{"compound": "P2S3", "space_group": "P-1", "method": "rVV10", "energy of formation [eV/atom]": -0.25, "measured": "P2S3 (phase not stated): formation enthalpy -19.2 kcal/mol (relative to white phosphorus)"}
{"compound": "HgCu2Bi", "space_group": "Pmmn", "method": "N12", "energy of formation [eV/atom]": 0.14}
{"compound": "ordered In0.4Ga0.4Al0.2Sb", "space_group": "I-4m2", "method": "SCAN0", "calculated band gap [eV]": 1.16}
{"compound": "KIF", "space_group": "I4/mmm", "method": "r2SCAN+SOC", "volume [Å³/atom]": 27.9}
{"compound": "CuGaS2", "space_group": "I-42d", "system": "cell parameters taken from CuInS2", "method": "HISS", "calculated band gap [eV]": 2.12, "measured": "unstrained CuGaS2 (I-42d): band gap 2.4 eV"}
{"compound": "YRe2Ga2C", "space_group": "P4/mmm", "system": "cell parameters taken from YMn2Ga2C", "method": "HSE06", "density of states within about 0.2 eV of the Fermi level [states/eV per atom]": 0.359}
{"compound": "ordered Hf1.5Ti0.5CN", "space_group": "P-6m2", "method": "vdW-DF-cx", "density of states within about 0.2 eV of the Fermi level [states/eV per atom]": 0.305}
{"compound": "Al2Te3", "space_group": "R-3m", "method": "HSE06", "density of states within about 0.2 eV of the Fermi level [states/eV per atom]": 0.143}